* gas-phase dissociation Ni(MeCp)(OH)⁺ → Ni(OH) + MeCp⁺: ωB97M-V//ωB97X-D3(BJ) (remark: not checked against measurements; spin-contaminated; a ground state's spin is unsure) dissociation energy at 0 K 3.52 eV
* reaction Ru(acac)3* + O* → Ru(CH3C(O)CHC(CH2)O)(acac)2* + OH* on Ru(0001) precovered with 5.0 O per nm², 1.59 nm² cell, acac: acetylacetonate: harmonic transition-state theory on rev-vdW-DF2 (remark: this method missed its lab check on clean surfaces' barriers; may be too fast, as any rise to the separated fragments isn't counted) log10 of the forward rate constant in s⁻¹ (200 °C, per site at unit coverages) 2.4, log10 of the forward rate constant in s⁻¹ (300 °C, per site at unit coverages) 4.2, log10 of the forward rate constant in s⁻¹ (400 °C, per site at unit coverages) 5.5
* clean Si(001)-2×1, reaction AsH3(g) → AsH2* + H* (dissociative adsorption) at neighbouring atoms of two dimers in one row (bare Ge and bare Ge), 2.36 nm² cell: transition-state theory on r2SCAN+rVV10 (remark: this method missed its lab check on barriers; a state with two lone dangling bonds may have a lower, spin-polarized form) log10 of the rate constant of crossing the barrier in s⁻¹ (from the adsorbed state, 1000 °C) 10.9
* amorphous Ga-Zn oxide (Ga:Zn = 1:5), Zn atom (bonded to 4 O; 3.35 Å from the defect) at an O vacancy holding one H (charge -1; as H on metal; the missing O was bonded to 4 Zn; nearest metals Zn at 1.4 Å, Zn at 1.6 Å, Zn at 1.8 Å, Zn at 2.2 Å and Zn at 3.6 Å): LAK on r2SCAN geometries (remark: such values missed their lab check; a learned potential made the glass; metals trap two of the electrons, and in HSE06 such forms are almost never as stable as charge +1) quadrupole coupling C_Q of ⁶⁷Zn 31.4 MHz
* low-density non-crystalline InGaZnO4 (mass density 5.24 g/cm³), O atom (bonded to 1 In and 2 Ga; 3.81 Å from the defect) at interstitial H (charge -1; as a hydroxyl; nearest metals Zn at 2.7 Å, In at 2.7 Å, Ga at 3.0 Å, Ga at 3.1 Å and In at 3.2 Å): HSE06 on r2SCAN geometries (remark: such values missed their lab check; a learned potential made the glass; metals trap two of the electrons, and in HSE06 such forms are almost never as stable as charge +1; includes a lasting rearrangement of the glass) quadrupole coupling C_Q of ¹⁷O 5.95 MHz
* gaseous MoOCl(NH2)⁻, doublet, anion of: amidochlorooxomolybdenum: PBE0-D3(BJ)//ωB97X-D3(BJ) electronic energy of the quartet relative to the doublet 0.13 eV
* In-Ga-Zn oxide (amorphous, 1:3:6 metal atomic ratio), Zn atom (bonded to 4 O at 1.86 to 2.28 Å), no defects, quench #1: HSE06 on r2SCAN geometries (remark: such values missed their lab check; a learned potential made the glass) quadrupole coupling C_Q of ⁶⁷Zn 44.9 MHz
* Ga(NCO)2 → Ga(NCO) + NCO (gas phase): r2SCAN-D4//ωB97X-D3(BJ) (remark: not checked against measurements) bond dissociation energy at 0 K 2.17 eV
* (21-34)-twin boundary in A3-structured Re: r²SCAN radius of the largest interstitial hole, to the nearest nucleus 2.19 Å
* AsCd4Cu7 (Pnnm, #58), structure optimized with r2SCAN, axes chosen so that b > a > c: r2SCAN + spin-orbit coupling product ρλ of resistivity and mean free path (constant mean free path, along a) 19.0 ×10⁻¹⁶ Ω m², product ρλ of resistivity and mean free path (constant mean free path, along b) 16.2 ×10⁻¹⁶ Ω m², product ρλ of resistivity and mean free path (constant mean free path, along c) 17.2 ×10⁻¹⁶ Ω m², product ρλ of resistivity and mean free path (constant mean free path, from the conductivity's mean over directions) 17.4 ×10⁻¹⁶ Ω m²
* one fluorine atom on defect-free free-standing single-layer hexagonal BN: HSE06-D3(BJ) on r2SCAN+rVV10 geometries (remark: r2SCAN+rVV10 missed the one such barrier measured; bonds of the sheet break open; partly strain, at r2SCAN+rVV10's lattice constant) energy relative to the free atom (at the transition state for passing through) 4.11 eV, energy relative to ½ F2 (at the transition state for passing through) 4.87 eV
* an adlayer of atomic H on Ni-terminated δ-Ni2Si(100) (axes b < a < c), 1.05 nm² cell: rev-vdW-DF2 work function (1.0 per nm²) 5.00 eV, mean Bader charge per adsorbate (1.0 per nm²) -0.22 e, work function (3.8 per nm²) 5.20 eV, mean Bader charge per adsorbate (3.8 per nm²) -0.21 e, work function (7.6 per nm²) 5.42 eV, mean Bader charge per adsorbate (7.6 per nm²) -0.32 e